Simulation summary

gas-phase dissociation nPrSH → CH2CH2SH + CH3, parent molecule: 1-propanethiol / CCSD(T)//ωB97X-D3(BJ) (remark: not checked against measurements) / bond dissociation energy at 0 K: 3.74 eV
gaseous N,N'-diisopropyl-N'',N''-dimethylguanidine (Hguan), C atom (bonded to H, N and 2 C; C-N 1.47 Å, C-C 1.52 to 1.53 Å), isolated molecule / r2SCAN on r2SCAN+rVV10 geometries / ground-state Bader charge of C: 0.39 e / Bader atomic charge q(C) in the core-hole final state, hole charge counted: -0.74 e
a-Al₂O₃ slab with 7.2 surface OH per nm², bis(cyclopentadienyl)dihydridomolybdenum adsorbed, surface cell area 1.11 nm² / transition-state theory on ωB97M-V//r2SCAN+rVV10 (remark: not checked against measurements; one patch of a glass that a learned potential made; the slab has a lower form) / Arrhenius activation energy of molecular desorption at 250 °C: 1.11 eV / common logarithm of k_des in s⁻¹ for the molecularly adsorbed species leaving intact at 150 °C: 4.1 / common logarithm of k_des in s⁻¹ for the molecularly adsorbed species leaving intact at 250 °C: 6.7 / common logarithm of k_des in s⁻¹ for the molecularly adsorbed species leaving intact at 350 °C: 8.4 / common logarithm of k_des in s⁻¹ for the molecularly adsorbed species leaving intact at 450 °C: 9.6
bare Ir(111), Cl atom (in AlCl2; bonded to Al, and to Ir of the surface) of the adsorbed product of the step AlCl3 → AlCl2* + Cl*, coverage 0.98 per nm² / r2SCAN ΔSCF on r2SCAN+rVV10 geometries (remark: not checked against measurements; the product may have lower forms) / Cl 2p3/2 binding energy shift relative to Cl bonded to Al in gas-phase AlCl₃ (work function of the adsorbate-free surface added): -2.43 eV / initial-state contribution to the Cl 2p3/2 core-level shift relative to Cl bonded to Al in gas-phase AlCl₃, with the work function of the adsorbate-free surface added: 0.67 eV / screening term in ΔEB(Cl 2p3/2) relative to Al-bound Cl in AlCl₃(g), with the adsorbate-free work function φ added to the Fermi-referenced EB: -3.10 eV
thermally driven ALD of Rh on Rh(111) with (1,5-cyclooctadiene)(2,4-pentanedionato)rhodium followed by O₂, doses: 10 Pa for 2 s then 100 Pa for 10 s, with 5 s purges, acac: acetylacetonate, cod: 1,5-cyclooctadiene / a mean-field microkinetic model on r2SCAN+rVV10//rev-vdW-DF2 (worse than guessing on published processes) (remark: this model missed its lab check; the model has no sink for the precursor's carbon, so any that stays limits growth; the slab's lower magnetic state isn't used; no growth of Rh, with solid C favoured; that may be false, as this functional puts deposition too far uphill) / net per-cycle Rh growth at 100 °C: 0.00 atoms/nm²
wurtzite GaN, antimony incorporated on the gallium sublattice (SbGa), charge +1, spin 1/2, about C3v symmetry, nucleus: N with 3 Ga at 1.96 Å and 1 Sb at 2.12 Å, with the most spin / HSE06 / principal component of A(¹⁴N) with the smallest absolute value: 78.4 MHz / ¹⁴N A-tensor eigenvalue of intermediate magnitude: 78.4 MHz / largest-magnitude principal component of the nitrogen-14 hyperfine interaction: 110 MHz / core spin-polarisation contribution to the ¹⁴N Fermi contact term: -9.06 MHz
the reaction CH2NH* → CH2N* + H* on Si-terminated hexagonal MoSi2(10-11) / harmonic transition-state theory on r2SCAN+rVV10//rev-vdW-DF2 (remark: the same calculation in rev-vdW-DF2 missed its lab check on barriers) / log10 of the rate constant of the forward reaction in s⁻¹ at 200 °C: 0.9 / log10 of the rate constant of the forward reaction in s⁻¹ at 300 °C: 3.2 / log10 of the rate constant of the forward reaction in s⁻¹ at 400 °C: 4.8 / log10 of the reverse rate constant in s⁻¹ at 300 °C, per site at unit coverages: 3.2 / log10 of the reactive sticking coefficient at 300 °C: 0.0
amorphous In-Zn-O with In:Zn = 1:5, O atom (neighbours Zn at 2.04 Å (which has 5 O), Zn at 2.05 Å (4 O), In at 2.22 Å (6 O), In at 2.31 Å (5 O), In at 2.61 Å (6 O); H at 2.25 Å; 2.25 Å from the defect) at interstitial H (charge 0; as H on metal; nearest metals Zn at 1.7 Å, Zn at 2.2 Å, Zn at 2.6 Å, In at 2.6 Å and Zn at 2.6 Å) / LAK on r2SCAN geometries (remark: a learned potential made the glass; this form is never the stable one in HSE06) / one-third of the trace of the ¹⁷O hyperfine tensor: -36.5 MHz / oxygen-17 principal hyperfine parameter A of smallest magnitude: -21.2 MHz / ¹⁷O hyperfine principal value (intermediate in magnitude): -21.3 MHz / ¹⁷O hyperfine principal value (largest in magnitude): -67.1 MHz
a-In–Ga–Zn–O with cation ratio In:Ga:Zn = 3:1:1, O atom (bonded to 3 In and 1 Zn; 3.28 Å from the defect) at interstitial H (charge +1; as a hydroxyl; nearest metals In at 2.5 Å, Zn at 2.6 Å, In at 2.8 Å, In at 2.8 Å and Zn at 2.8 Å) / r²SCAN (remark: such values missed their lab check; a learned potential made the glass; includes a lasting rearrangement of the glass) / C_Q(¹⁷O): 1.87 MHz / EFG asymmetry parameter η: 0.43
the gas-phase silylation BBr3 + Si2H6 → BBr2SiH3 + SiH3Br / transition-state theory with Eckart tunneling on r2SCAN-D4//ωB97X-D3(BJ) (remark: not checked against measurements) / decadic logarithm of the reaction rate constant in cm³ per molecule per second at 100 °C in the high-pressure limit: -34.4 / decadic logarithm of the reaction rate constant in cm³ per molecule per second at 200 °C in the high-pressure limit: -30.3 / decadic logarithm of the reaction rate constant in cm³ per molecule per second at 300 °C in the high-pressure limit: -27.6 / decadic logarithm of the reaction rate constant in cm³ per molecule per second at 400 °C in the high-pressure limit: -25.6
W(110) with an adlayer of H atoms, supercell area of 1.14 nm² / rev-vdW-DF2 / adsorbate formation energy averaged over the layer, 0.9 nm⁻², with the chemical potential set by H₂(g): -0.73 eV / adsorbate formation energy averaged over the layer, 2.6 nm⁻², with the chemical potential set by H₂(g): -0.76 eV / adsorbate formation energy averaged over the layer, 5.3 nm⁻², with the chemical potential set by H₂(g): -0.76 eV / adsorbate formation energy averaged over the layer, 7.9 nm⁻², with the chemical potential set by H₂(g): -0.74 eV / adsorbate formation energy averaged over the layer, 10.5 nm⁻², with the chemical potential set by H₂(g): -0.74 eV / adsorbate formation energy averaged over the layer, 14.1 nm⁻², with the chemical potential set by H₂(g): -0.72 eV
reaction of the HF₂⁻ anion with Sc(OH)₂(H₂O)–NHSc(OH)₂(H₂O) (model compound for ScN) that cleaves the Sc–N linkage in water, 3 added explicit waters, c(etchant) = 1 mol/L, via initial addition of the new group to the metal / LC-ωPBE-D3(BJ)/SMD//B3LYP-D4 (remark: this method missed its lab check; the change with temperature is unreliable; the metal has fewer neighbors than in many solids, so may react far more easily than its film; the metal may hold too few waters; ωB97M-V's barriers on metals are below measured ones; forms with a further bridge, which can be much lower, were left out) / decadic logarithm of the Eyring–Polanyi rate per bond in s⁻¹ at 80 °C with etchant at 1 mol dm⁻³: 5.4
hydroxyl-covered hexagonal La₂O₃(0001) (OH coverage 10.0 nm⁻²), reaction OH* + aniline → NHPh* + H2O, surface cell area 1.20 nm² / ωB97M-V//r2SCAN+rVV10 (remark: r2SCAN+rVV10 missed its lab check on barriers; includes a rearrangement of the surface; the slab has a lower form; the surface has many forms, and lower ones may exist) / surface reaction barrier starting from the adsorbed state: 0.52 eV
polar orthorhombic HfO₂ (space group #29), carbon interstitial defect (Cᵢ) / DD-RSH-CAM / nearest-neighbour distance dNN of C (neighbour: O), charge +4: 1.26 Å / nearest-neighbour distance dNN of C (neighbour: O), charge +2: 1.26 Å / nearest-neighbour distance dNN of C (neighbour: O), charge +1: 1.34 Å / nearest-neighbour distance dNN of C (neighbour: O), charge 0: 1.27 Å / nearest-neighbour distance dNN of C (neighbour: O), charge -1: 1.38 Å / nearest-neighbour distance dNN of C (neighbour: O), charge -2: 1.45 Å
pristine C54 TiSi₂(001), C atom (bonded to 3 H and C; one of 2 alike) of intact adsorbed AlMe2(OiPr), coverage 0.64 × 10¹⁴ cm⁻² / RPBE ΔSCF on r2SCAN+rVV10 geometries (remark: its lab check passed, but had no case like this; the thin slab distorts; the surface is metastable, as it has a lower form; a bond of the surface opens) / C 1s XPS peak position on a Fermi-referenced binding-energy scale calibrated with one measured line: 285.21 eV
reaction AlH3(N(CH3)3)* → AlH3* + N(CH3)3* on Al/Ni-terminated NiAl(110) precovered with 1.2 acac per nm², 1.64 nm² cell, acac: acetylacetonate / r2SCAN+rVV10//rev-vdW-DF2 (remark: the same calculation in rev-vdW-DF2 missed its lab check on clean surfaces' barriers; only an estimate, as no saddle converged; the clean surface's cell may differ in width; the clean surface's value is doubtful) / ΔEa,app (covered − clean), with gas-phase reference states: -0.01 eV